At the r2SCAN meta-GGA level, ZnMgSiTe₄ in #82 shows an ε$_{∞}$ (r2SCAN) of 7.48.